Calculated properties

According to r²SCAN-D4//ωB97X-D3(BJ), gaseous Mo(allyl)2 (name: bis(allyl)molybdenum) (remark: a ground state's spin is unsure) has an electronic energy difference E(quintet) − E(triplet) of 0.28 eV and a singlet–triplet electronic energy gap (ES − ET) of 0.35 eV.

At the B2GP-PLYP-D3(BJ)//ωB97X-D3(BJ) level, gaseous FeS2 (name: iron disulfide) (remark: the quintet is spin-contaminated, so the true gap may differ much; a ground state's spin is unsure) shows an electronic energy difference E(quintet) − E(triplet) of 0.15 eV.

At the B2GP-PLYP-D3(BJ)//ωB97X-D3(BJ) level, gaseous Fe(NO)⁺ (triplet, cation of: nitrosyliron) shows an electronic energy difference E(quintet) − E(triplet) of 0.12 eV.

At the ωB97M-V//ωB97X-D3(BJ) level, gaseous WF(NH2) (name: amidofluorotungsten) (remark: a ground state's spin is unsure) shows an electronic energy difference E(quintet) − E(triplet) of 0.15 eV.